Task: estimate the r2SCAN result for Sc3TaPt12 (P4/mmm).
Answer: volume 15.7 Å³ per atom